Computed values

SiC (4H polytype, (0001) surface, one H bound to each top Si), reaction Si-H* + MoO2Cl2 → Si-MoO2Cl* + HCl, 0.98 nm² periodic slab, gas held at 10 Pa by transition-state theory on HSE06-D3(BJ)//r²SCAN+rVV10 (remark: r2SCAN+rVV10 missed its lab check on sticking probabilities; a lower path may exist; on the hexagonally stacked one of this polytype's two terraces; with estimated vibrations) -> log10 of the net rate per site in s⁻¹, ignoring competing reactions (150 °C) -25.5, log10 of the net rate per site in s⁻¹, ignoring competing reactions (250 °C) -20.8, log10 of the net rate per site in s⁻¹, ignoring competing reactions (350 °C) -17.5, log10 of the net rate per site in s⁻¹, ignoring competing reactions (450 °C) -15.2